First-principles data

At the r2SCAN meta-GGA level, the (010) surface plane of FeCo$_2$Sn$_3$ [Pmma] (remark: on the FeCo2Sn side of (010), next to Co and Fe) shows a r2SCAN final-state (FS) energy of H$_2$O split into neighbouring adsorbates of -1.27 eV.
According to r2SCAN meta-GGA, the (20$\bar{1}$) surface plane of Ti$_8$C$_3$N$_2$ [C2/m] (remark: on the Ti2C side of (20−1), O next to Ti, H to C) has a r2SCAN final-state (FS) energy of H$_2$O split into neighbouring adsorbates of -2.09 eV.
At the r2SCAN meta-GGA level, the (103) surface plane of HfTi$_2$N$_2$ [Immm] (remark: on (103), next to Hf and Ti) shows a r2SCAN final-state (FS) energy of H$_2$O split into neighbouring adsorbates of -2.56 eV.
At the r2SCAN meta-GGA level, the (012) surface plane of Ni$_3$PtSi$_4$ [P2$_1$/m] (remark: on (012), O next to Si, H to Ni and Pt) shows a r2SCAN final-state (FS) energy of H$_2$O split into neighbouring adsorbates of -1.46 eV.
At the r2SCAN meta-GGA level, the (100) surface plane of BaCdSn$_3$ [I4mm] (remark: on (100), O next to Ba and Cd, H to Sn) shows a r2SCAN final-state (FS) energy of H$_2$O split into neighbouring adsorbates of -0.15 eV.
According to r2SCAN meta-GGA, the (001) surface plane of Hf$_3$TiC$_4$ [P4/mmm] (remark: on the second side of (001), O next to Hf, H to C) has a r2SCAN final-state (FS) energy of H$_2$O split into neighbouring adsorbates of -1.07 eV.
At the r2SCAN meta-GGA level, the (110) surface plane of NiBe$_3$ [I4/mmm] (remark: on (110), O next to Be, H to Be and Ni) shows a r2SCAN final-state (FS) energy of H$_2$O split into neighbouring adsorbates of -2.46 eV.
At the r2SCAN meta-GGA level, the (001) surface plane of Hf$_8$N$_5$ [P$\bar{4}$m2] (remark: on the Hf2N side of (001), next to Hf) shows a r2SCAN final-state (FS) energy of H$_2$O split into neighbouring adsorbates of -2.60 eV.
At the r2SCAN meta-GGA level, the (100) surface plane of HfZr$_4$N [C2/c] (remark: on (100), next to Zr) shows a r2SCAN final-state (FS) energy of H$_2$O split into neighbouring adsorbates of -3.50 eV.
According to r2SCAN meta-GGA, the (01-18) surface of TiNbC2 [R-3m] (remark: on (01−18), O next to Ti, H to C) has a r2SCAN final-state (FS) energy of H$_2$O split into neighbouring adsorbates of -0.62 eV.
According to r2SCAN meta-GGA, the (101) surface plane of L10 NiPt [P4/mmm] (remark: on (101), O next to Ni and Pt, H to Pt) has a r2SCAN final-state (FS) energy of H$_2$O split into neighbouring adsorbates of -0.41 eV.
According to r2SCAN meta-GGA, the (001) surface plane of Hf$_2$TiSi$_2$ [P4/mbm] (remark: on the Hf side of (001), next to Hf) has a r2SCAN final-state (FS) energy of H$_2$O split into neighbouring adsorbates of -3.88 eV.
According to r2SCAN meta-GGA, the (20$\bar{1}$) surface plane of Zr$_5$As$_2$Te$_4$ [C2/m] (remark: on (20−1), next to Zr) has a r2SCAN final-state (FS) energy of H$_2$O split into neighbouring adsorbates of -0.55 eV.
According to r2SCAN meta-GGA, the (2$\bar{1}$0) surface plane of Co$_2$Ni$_{13}$ [P$\bar{1}$] (remark: on (2−10), next to Co and Ni) has a r2SCAN final-state (FS) energy of H$_2$O split into neighbouring adsorbates of -1.05 eV.
According to r2SCAN meta-GGA, the (0001) surface plane of Hf$_2$TiN [P6$_3$/mmc] (remark: on the Hf side of (0001), next to Hf) has a r2SCAN final-state (FS) energy of H$_2$O split into neighbouring adsorbates of -3.60 eV.
At the r2SCAN meta-GGA level, the (210) surface plane of HfTiSb [Pnma] (remark: on (210), next to Hf and Ti) shows a r2SCAN final-state (FS) energy of H$_2$O split into neighbouring adsorbates of -3.48 eV.
According to r2SCAN meta-GGA, the (111) surface plane of GdNiC$_2$ [Amm2] (remark: on the GdNi side of (111), O next to Gd and Ni, H to C) has a r2SCAN final-state (FS) energy of H$_2$O split into neighbouring adsorbates of -2.11 eV.
According to r2SCAN meta-GGA, the (103) surface of BaAuGa2Ge [I4mm] (remark: on the GaGe side of (103), O next to Ba, H to Ge) has a r2SCAN final-state (FS) energy of H$_2$O split into neighbouring adsorbates of -0.78 eV.
At the r2SCAN meta-GGA level, the (103) surface of BaPdGa2Ge [I4mm] (remark: on the Ga side of (103), O next to Ba and Pd, H to Ga and Pd) shows a r2SCAN final-state (FS) energy of H$_2$O split into neighbouring adsorbates of -1.57 eV.
According to r2SCAN meta-GGA, the (111) surface plane of pyrochlore In$_2$Ir$_2$O$_7$ (remark: on the second side of (111), O next to Ir, H to O) has a r2SCAN final-state (FS) energy of H$_2$O split into neighbouring adsorbates of -0.99 eV.
According to r2SCAN meta-GGA, the (101) surface plane of BaInBi [Pnma] (remark: on (101), O next to Ba, H to In) has a r2SCAN final-state (FS) energy of H$_2$O split into neighbouring adsorbates of -1.37 eV.
According to r2SCAN meta-GGA, the (131) surface plane of Zr$_3$GeSi [Cmmm] (remark: on (131), next to Zr) has a r2SCAN final-state (FS) energy of H$_2$O split into neighbouring adsorbates of -3.00 eV.
According to r2SCAN meta-GGA, the (001) surface plane of HfNbNi$_6$ [Pmm2] (remark: on the first side of (001), O next to Hf and Ni, H to Ni) has a r2SCAN final-state (FS) energy of H$_2$O split into neighbouring adsorbates of -1.94 eV.
At the r2SCAN meta-GGA level, the (10$\bar{1}$0) surface plane of Ru$_2$B$_3$ [P6$_3$/mmc] (remark: on (10−10), O next to B, H to Ru) shows a r2SCAN final-state (FS) energy of H$_2$O split into neighbouring adsorbates of -1.26 eV.